optB86b-vdW run on BaCo2Ga3 [Cmcm] finished: density of states within about 0.4 eV of the Fermi level = 0.762 states/eV per atom
HSE run on orthorhombic S3 Y2 [Pnma] finished: calculated widest gap near the Fermi level = 1.428 eV, calculated gap between filled and empty levels = 1.428 eV [experiment: S3 Y2 (monoclinic, P21/m): band gap = 2.58 eV]
r²SCAN run on Lu2Sc2CS3 [Cmmm] finished: energy of formation = -1.86 eV per atom
WC run on VB3 [C2/m] (remark: doubtful: it includes the strain energy of another functional's geometry) finished: energy of formation = -0.54 eV per atom
GGA-PBEsol run on hexagonal N2 O1 Sn1 Ti4(11-20) slab [P-6m2], 7.6 Å film finished: work function = 3.50 eV
PET-MAD-S 1.6 (machine-learned potential) run on Si2CGe [Cm], (010) surface, 6.6 Å film finished: surface energy = 1.31 J/m²
GGA-PBEsol run on hexagonal Ga3 Ni2 Rh1 Zr3 [P-62m] finished: bulk modulus = 160 GPa
GGA-PBEsol run on cubic Ga1 Ti6 Zn1 [Pm-3], Al_Ga defect, 1 in 4 finished: density of states within about 0.4 eV of the Fermi level = 1.142 states/eV per atom
r²SCAN run on cubic Ag1 Cu4 Dy1 [F-43m] finished: largest spin moment on one atom = 4.755 μB
r²SCAN run on hexagonal Al1 La3 Mn1 S7 [P63], Zn_Mn defect, 1 in 4 (remark: not the ground state) finished: net spin moment of the cell = 15 μB, largest spin moment on one atom = 4.400 μB
r²SCAN run on orthorhombic ordered Sc0.75In0.25N(010) slab [Pmmn], 11.3 Å film finished: ionization potential = 3.95 eV
r²SCAN run on tetragonal Ni1 Pd5(110) slab [P4/mmm], 5.8 Å film finished: mean distance to the nearest neighbour = 2.629 Å, distance between the film's outermost nuclei = 3.906 Å, shortest distance between two atoms = 2.498 Å
r2SCAN-L run on monoclinic ordered Mg0.25Zn0.75O [P21/m], V_Zn^0 defect (site 1 of 3), 32-atom cell finished: net spin moment of the cell = 2 μB, largest spin moment on one atom = 0.176 μB
HSE run on tetragonal Ni5 Pd4 [I4/mmm] finished: density of states within about 0.4 eV of the Fermi level = 0.404 states/eV per atom, spin polarisation near the Fermi level = -47.09 %, largest spin moment on one atom = 1.025 μB
HSE run on K2 Pd1 S2, (100) slab, about 9 Å thick, with Rb for the outermost K (remark: doubtful: this k-mesh is coarse for a metal) finished: work function = 2.26 eV
GGA-PBEsol run on SrLa2AlO [P2/m] finished: density of states within about 0.4 eV of the Fermi level = 0.569 states/eV per atom
LDA run on monoclinic Hg1 Se2 Te1 [C2/m], ultrathin sheet, 1 layer (remark: doubtful: it includes the strain energy of another functional's geometry) finished: energy of formation = 0.12 eV per atom
GGA-PBEsol run on tetragonal Be1 Hg3 Te4(100) slab [I-42m], 12.6 Å film (remark: doubtful: the cells may differ in a second way, such as a distortion that only some of them made, so their differences needn't come from the stated change) finished: surface energy = 0.48 J/m²
rev-vdW-DF2 run on monoclinic Hf1 Se3 [P21/m], Rh_Se defect (site 1 of 3), 1 in 24 (remark: doubtful: it includes the strain energy of another functional's geometry) finished: substitution energy = 1.65 eV
rVV10 run on CrS2 [R3m], sheet, 2 layers finished: mean electron mass = 0.92 electron masses
r2SCAN+D3(BJ) run on Ti2Sn3S8Se2 [P3m1], neutral Sn-on-Ti antisite (site 2 of 2), 45-atom cell finished: net spin moment of the cell = 0.000 μB, largest spin moment on one atom = 0.000 μB
GGA-PBEsol run on trigonal Cu2 Sb2 Sn1 Sr1 [P-3m1], V_Cu^0 defect, 24-atom cell, from the pure elements finished: defect formation energy = 0.13 eV
HSE run on InBP2 [R3m], (11-20) surface, 9.1 Å film (remark: doubtful: this k-mesh is coarse for a metal) finished: electron affinity = 4.09 eV
GGA-PBEsol run on tetragonal Ni1 Sn4(100) slab [P4/nbm], 6.3 Å film finished: surface energy = 0.45 J/m²
HSE run on Mo1 Se1 Te3 W1, ultrathin sheet (remark: doubtful) finished: ionization potential = 5.41 eV
rSCAN run on orthorhombic ordered HgSe0.125Te0.875 [Pmm2], Al_Hg defect (site 1 of 6), 6.25% Al finished: calculated gap between filled and empty levels = 0.000 eV
optPBE-vdW run on tetragonal ordered Ta0.75Nb0.25Ru [I4/mmm] finished: volume = 16.1 Å³ per atom
MACE-MPA-0 (machine-learned potential) run on CaLaPt4Sn2 [P-6m2], In substituting for Sn, 1 in 8 finished: substitution energy = 0.24 eV
GGA-PBEsol run on CrMoCN [P-3m1], (11-20) surface, 6.9 Å film finished: surface energy = 3.30 J/m²
r²SCAN run on orthorhombic Hf1 Se2 [Pca21] finished: mean electron mass = 0.84 electron masses
SevenNet-0 (machine-learned potential) run on monoclinic Cu3 La2 O6 Y1(110) slab [C2/m], 7.2 Å film finished: surface energy = 0.60 J/m²
HSEsol run on rhombohedral Ac1 Cs1 S2(11-20) slab [R-3m], 11.1 Å film (remark: doubtful: it includes the strain energy of another functional's geometry) finished: surface energy = 0.63 J/m²